{"compound": "HgBiAsSe", "space_group": "R3m", "method": "PBEsol", "remark": "without LO-TO splitting", "highest-frequency Γ mode without LO–TO splitting [cm-1]": 203}
{"compound": "CoNiGa2", "space_group": "P4/mmm", "system": "P4/mmm order with 11% unlike pairs", "method": "PBEsol", "mean density of states in a window of roughly ±0.4 eV centred on EF [states/eV per atom]": 0.529, "spin polarisation in the vicinity of the Fermi level [%]": 3.58, "maximum spin magnetic moment on a single atom [Bohr magnetons]": 0.319}
{"compound": "BaAgCrTe₃", "space_group": "P2₁/m", "system": "AFM stacking of FM (010) layers", "method": "HSE06", "calculated VBM–CBM gap [eV]": 0.70}
{"compound": "C₈H₃₂B₆CrO₂", "space_group": "P2₁/c", "system": "under an applied pressure of 3 GPa", "method": "rVV10", "remark": "not the ground state; doubtful: the cell isn't fully relaxed", "net spin moment [μB per atom]": 0.04}